At the HSE06@PBE level, a two-dimensional crystal of Al<sub>5</sub>Ga<sub>3</sub>Te<sub>4</sub>Se<sub>4</sub> (+1.6% biaxial strain in its plane) shows a calculated lowest direct bandgap of 2.064 eV.